r²SCAN predicts that a Zn atom (bonded to 4 O; 3.33 Å from the defect) at an O vacancy holding one H (charge +1; as H on metal; the missing O was bonded to 3 Ga; nearest metals Ga at 1.8 Å, Ga at 1.9 Å, Ga at 2.9 Å, Ga at 3.5 Å and Zn at 3.5 Å) in amorphous GaZnO_x (Ga/Zn = 2/1) (remark: not checked against measurements; a learned potential made the glass; without the cell's charged background, about 0.2 eV higher per unit of positive charge; with the core hole its sign may differ) has an initial-state Zn 1s binding-energy shift (relative to its element's mean in the defect-free film) of 0.27 eV and an initial-state Zn 1s binding-energy shift (relative to the same atom without the defect) of 0.10 eV.
LAK on r2SCAN geometries predicts that an O atom (bonded to 4 Zn at 1.90 to 1.99 Å) in amorphous GaZnO_x (Ga/Zn = 1/1) (melt-quench model no. 6, without defects) (remark: such values missed their lab check; a learned potential made the glass) has a quadrupole coupling C_Q of ¹⁷O of -2.32 MHz.
r²SCAN gives tetragonal IrO2 (P42/mnm) (rutile-type structure, shear on (110) along [001], other stresses relaxed) a volume change (at 1.4% shear strain) of 0.0 %, a volume change (at 3.5% shear strain) of 0.0 %, a volume change (at 7% shear strain) of 0.0 %, a volume change (at 10.5% shear strain) of -0.1 %, a volume change (at 14% shear strain) of -0.1 % and a volume change (at 17.5% shear strain) of -0.1 %.
r²SCAN gives α-phase Ga2O3 (R-3c) where Si occupies 1.56% of the Ga sites, dopant density 6.5 × 10²⁰ cm⁻³ (periodic neutral impurities, r2SCAN lattice of the undoped host, spin-orbit coupling neglected) (remark: not checked against measurements) a Fermi level above the conduction band edge (undoped host with as many electrons in rigid bands) of 0.883 eV and a density of states at the Fermi level (undoped host with as many electrons in rigid bands) of 1.3e+21 per eV per cm³.
optB88-vdW//rev-vdW-DF2 predicts that CH2CH* dissociation to CH2C* + H* on the (110) face of Al-terminated D0₂₃ (ZrAl3-type) ZrAl3 (remark: not checked against measurements) has a reaction energy (each species adsorbed separately) of 0.07 eV.
rev-vdW-DF2 predicts that transfer of H from adsorbed Ir(Me-amd)(CO)2 to the surface, giving Ir(CH3NC(CH3)NCH2)(CO)2* and H*, on Ir(111) carrying 5.6 CO per nm² (1.61 nm² cell, Me-amd: N,N'-dimethylacetamidinate) (remark: this method missed its lab check on clean surfaces' barriers; any barrier to entering the layer is left out) has an energy of the transition state relative to the gas-phase reactant of -1.69 eV.
r2SCAN+rVV10 gives the reaction H2O → OH* + H* (dissociative adsorption) on rutile TiO2(110), clean surface (surface cell area 1.15 nm²) (remark: this method missed its lab check on barriers; sensitive to the slab's thickness) an activation barrier (from the adsorbed state) of 0.21 eV, a transition-state energy (relative to the separated reactants) of -0.92 eV and a reverse barrier of 0.32 eV.
ωB97X-D3(BJ) predicts that gaseous S(NMe2)2 (name: bis(dimethylamido)sulfur) has a zero-point energy of 4.552 eV.
PBEsol on HSE06 geometries predicts that C on O's site next to Zr on Hf's site in HfO2 (Pca21) (charge -1, spin 1/2, on the O site with 4 Hf at a mean 2.18 Å, about C1 symmetry, nucleus: O with 3 Hf at 2.14 to 2.22 Å and 1 Zr at 2.27 Å, 2.53 Å from the atom with the most spin) (remark: this charge is never the stable one; the electron may be partly the host's own) has an isotropic ¹⁷O hyperfine coupling a of -19.7 MHz, an axial ¹⁷O hyperfine coupling b (A∥ = a + 2b) of -9.76 MHz, a quadrupole coupling eQVzz/h of ¹⁷O of 1.09 MHz and a net spin on the atom (in its Voronoi cell) of 0.066 electrons.
r²SCAN gives cubic CdSe (F-43m) (under uniaxial tension along [110], all other stress components relaxed) a shortest Cd-Se distance (among the unstrained crystal's neighbours, at the highest stress) of 2.65 Å and a longest Cd-Se distance (among the unstrained crystal's neighbours, at the highest stress) of 2.78 Å.
r²SCAN gives substitutional Sc on the Ga site paired with substitutional Si on the Ga site in wurtzite GaN (charge state +1) a Bader charge of N (one atom 1.1 Å from the defect's centre) of -1.92 e, a Bader charge of N (mean over 2 atoms 2.4 Å from the defect's centre) of -1.85 e, a Bader charge of N (mean over 2 atoms 2.6 Å from the defect's centre) of -1.66 e, a Bader charge of Ga (one atom 2.7 Å from the defect's centre) of 1.61 e, a Bader charge of Ga (mean over 3 atoms 2.8 Å from the defect's centre) of 1.61 e and a Bader charge of N (one atom 3.2 Å from the defect's centre) of -1.86 e.
rev-vdW-DF2 gives an ordered monolayer of the carboxylic acid C3H6O2 (R-COOH → RCOO* + ½ H2, R = ethyl) on bare RuAl(110) surface (molecular coverage 5.32 nm⁻², 2 per periodic cell) (remark: not checked against measurements; r2SCAN+rVV10's magnetism here may be an artefact) a reaction energy per molecule (from the uncoated surface and the gas, negative if favourable) of -1.48 eV, a reaction energy per area (from the uncoated surface and the gas, negative if favourable) of -7.9 eV/nm² and a work function of the uncoated surface of 4.94 eV.
rev-vdW-DF2 predicts that the reaction WH2Cp2(g) + 4/17 (CH3)3CNH2(g) → W(s) + 62/17 CH3CCH(g) + 2/17 N2(g) (remark: this method missed its lab check, putting depositions too far uphill) has an electronic reaction energy of 5.04 eV, a reaction free energy with each gas at 1 bar (200 °C) of 2.47 eV, a reaction free energy with each gas at 1 bar (300 °C) of 1.96 eV and a reaction free energy with each gas at 1 bar (400 °C) of 1.45 eV.
r2SCAN+rVV10 gives the band of the antisymmetric Ru-O stretch of O bonded to three Ru and Ti (one mode per cell) at the reacting site after the step TiCl4 → TiCl3* + Cl* on Ru(0001)-(2×2)-O (hcp hollow, 1/4 ML) (1.0 nm² supercell) (remark: the product may have lower forms) a mean length of the stretching bonds of 2.165 Å and a Cartesian force constant between the bond's two atoms (along the bond) of 2.3 eV/Å².
r²SCAN predicts that an O atom (bonded to 1 Ga and 2 Zn; to 1 Ga and 3 Zn without the defect; 1.57 Å from the defect) at an O vacancy holding two H (charge +2; as one H on metal and a hydroxyl; the missing O was bonded to 2 Ga and 1 Zn; nearest metals Ga at 1.9 Å, Ga at 1.9 Å, Ga at 2.9 Å, Zn at 3.0 Å and Zn at 3.3 Å) in amorphous GaZnO_x (Ga/Zn = 1/2) (remark: such values missed their lab check; a learned potential made the glass) has a quadrupole coupling C_Q of ¹⁷O of 3.41 MHz and a field-gradient asymmetry η of 0.40.
r2SCAN+rVV10//rev-vdW-DF2 gives CO2 adsorbed on Rh(100) (remark: the same calculation in rev-vdW-DF2 missed its lab check) an adsorption energy (negative if bound) of -0.75 eV and a formation energy (against H2O(g), CH4(g) and H2(g)) of 1.57 eV.
r2SCAN+rVV10 gives acetylacetone (enol) adsorbed on fluorinated bixbyite Y2O3(111), with 9.3 F per nm² (non-dissociative adsorption, θ = 0.52 nm⁻²) (remark: one of several forms of this termination; at best metastable, as a reacted form is lower in r2SCAN+rVV10) a deformation energy of the surface of 1.37 eV, a deformation energy of the adsorbate of 2.11 eV, an interaction energy of the deformed adsorbate and surface of -4.79 eV and a nonlocal dispersion term of the adsorption energy of -0.50 eV.
r2SCAN+rVV10 gives V_N+H near the h-BN/1L-MoS2 interface (1.8 Å into the h-BN from interface 1) (remark: one site in one model; shallow levels aren't counted; includes a wider rearrangement of the stack; its depth differs with its charge) a stable charge with the Fermi level at the VBM of monolayer MoS2 of 2 e and a stable charge with the Fermi level at the CBM of monolayer MoS2 of 0.00 e.
r²SCAN gives orthorhombic Si2N2O (Cmc21) (sinoite structure (c < b < a), shear system (001)[110], all other stresses zero) a volume change (at 1.4% shear strain) of 0.0 %, a volume change (at 3.5% shear strain) of -0.1 %, a volume change (at 7% shear strain) of -0.2 %, a volume change (at 10.5% shear strain) of -0.4 %, a volume change (at 14% shear strain) of -0.6 % and a volume change (at 17.5% shear strain) of -1.0 %.
HISS predicts that an O vacancy near the interface of Hf0.5Zr0.5O2 on SiO2 on Si(001) (0.2 Å into the Si from interface 4, the lower (001) face of Si against SiO2, at a site bonded to 2 Si) (remark: one site in one model; the same calculation in HSE06 missed its lab check) has an effective correlation energy U (charge -1) of -1.28 eV.
r2SCAN+rVV10 gives the etch step F(g) → F (on its neighbour Si), with none of the surface's bonds parted (the first reaction of F• near the C-Si back bond of (*Si)2(*SiF)CF; C in place of the reacting Si atom) on mono-F-terminated Si(100)-(2×1) (one F bonded to each dimer atom) (surface unit cell of 1.18 nm²) (remark: a structure isn't fully relaxed; its electronic state is in doubt) a zero-point correction to the reaction energy (from the separated reactants to the product) of 0.05 eV.
HISS gives an O vacancy near the interface of orthorhombic HfO2(100) on amorphous SiO2 (2.1 Å into the amorphous SiO2 from interface 2, at a site bonded to 2 Si) (remark: one site in one model; shallow levels aren't counted) a stable charge with the Fermi level at the VBM of orthorhombic HfO2 of 2 e and a stable charge with the Fermi level at the CBM of orthorhombic HfO2 of 0.00 e.
optB88-vdW//rev-vdW-DF2 gives dissociation of adsorbed HBr into Br* and H* on Mo(321) at a Br precoverage of 7.2 nm⁻² (1.11 nm² surface supercell) (remark: the same calculation in rev-vdW-DF2 missed its lab check on clean surfaces' barriers; the saddle is mainly another motion than the bond's breaking) an activation barrier from the adsorbed reactant of 0.15 eV and a reverse activation barrier from the separately adsorbed products of 2.23 eV.
HSE06 gives an Al interstitial in w-AlN (M_tot = 0 μ_B at q = +1, M_tot = 1 μ_B at q = 0) (remark: such energies were too low in their lab check) a vertical photoionization energy (electron release from charge 0) of 1.53 eV and a vertical emission energy if radiative (hole capture at charge 0) of 4.06 eV.